Formula & Case & Functional & Remark & Desorption energy E_des of the volatile product [eV] \\
\hline
(10-10) α-quartz SiO₂ bearing 7.6 vicinal OH groups per nm² & etch step (*O)SiF3 + HF(g) → *OH + SiF4(g) (HF breaking the last Si-O back bond, with a neighbouring group of the surface as the proton's relay; once the site has reacted with 2 HF), supercell cross-section 1.31 nm² & rev-vdW-DF2//r²SCAN+rVV10 & not checked against measurements; a better way to the gas may need less; other bonds change too & 0.26 \\